DFT-LDA run on perovskite BaZrO3 with 1 Ta for Zr and 1 N for O in 8 formula units, lowest arrangement found, stress-free, space group P4, pseudocubic axes a ≤ b ≤ c (remark: the same calculation in PBEsol on the r2SCAN+rVV10 structure missed its lab check) finished: ε_∞,aa = 5.06, relative permittivity at optical frequencies for E ∥ b = 5.06, optical-frequency dielectric constant for E ∥ c = 5.29
DFT-LDA run on layered perovskite Sr4Ti3O10 (Ruddlesden-Popper) with 2 La and 2 Na in place of Sr for every 2 formula units, lowest arrangement found, stress-free, space group Pc, the ideal Ruddlesden-Popper cell's axes a ≤ b (remark: the same calculation in PBEsol on the r2SCAN+rVV10 structure missed its lab check; the Ruddlesden-Popper cell can't hold tilts that may lower it; its symmetry isn't settled) finished: ε_∞,aa = 5.59, relative permittivity at optical frequencies for E ∥ b = 5.59, optical-frequency dielectric constant for E ∥ c = 5.06